Task: estimate the r2SCAN result for Al3RhZr2 in R-3m.
Answer: average volume of zirconium atoms by Bader partitioning 16.1 Å3, average volume of rhodium atoms by Bader partitioning 28.4 Å3 and average volume of aluminum atoms by Bader partitioning 13.9 Å3

Task: estimate the r2SCAN result for GaCdBaF7 in C2/c.
Answer: enthalpy of formation -3.22 eV/atom

Q: What does HSE06 give for Pd3MgBa2Sb4 in P-4m2?
A: The computed Eg^SOC is 0.00 eV.

Q: What does r2SCAN give for Mg2Ag7Sn2 in C2/m?
A: The shortest Ag–Ag bond length is 2.77 Å, the nearest-neighbour Ag–Sn distance is 2.79 Å and the nearest-neighbour Mg–Ag distance is 2.87 Å.

Q: What does r2SCAN+rVV10 give for CaLi2GeCl6 in C2/c?
A: The EFG tensor eigenvalue Vzz for Li is -0.045 ×10²¹ V/m², the asymmetry parameter η of the Li EFG tensor is 0.08, the magnitude of CQ(Li) is 0.043 MHz, the highest zero-field quadrupole resonance frequency of the Li nuclei is 0.022 MHz, the EFG tensor eigenvalue Vzz for Ca is 0.67 ×10²¹ V/m² and the asymmetry parameter η of the Ca EFG tensor is 0.05.

Q: What does r2SCAN give for Pt2Pd2Fe3 in C2/m?
A: The partial DOS of Fe 3d states at EF per eV and Fe atom is 0.71, the partial DOS of Pd 4d states at EF per eV and Pd atom is 0.32 and the partial DOS of Pt 5d states at EF per eV and Pt atom is 0.30.

Task: estimate the r2SCAN result for Cu7Mn in Fm-3m.
Answer: maximum integrated spin magnetization within an atomic sphere 3.89 Bohr magnetons

Task: estimate the r2SCAN+rVV10 result for Mg3Si4O10(OH)2 in P-1.
Answer: elastic stiffness constant C24 -4.9 GPa, elastic stiffness constant C25 2.3 GPa, elastic stiffness constant C26 0.8 GPa, elastic stiffness constant C34 -2.1 GPa, elastic stiffness constant C35 1.4 GPa and elastic stiffness constant C36 -5.7 GPa